{"formula": "HfIrGe", "sg": "P-6m2", "xc": "HSE06", "lowest zone-center optical phonon frequency (negative if imaginary) [cm⁻¹]": 104.9}